DFT results

crystal & space group & system & theory & change in cell volume [%] \\
\hline
ordered Zr$_{0.5}$Ti$_{0.5}$S$_2$ & P-4m2, #115 & at p = 12 GPa & DFT (LDA) & -8.799 \\
Pt8Bi2Te & P4/mmm & at 4.5 GPa & DFT-PBEsol & -2.381 \\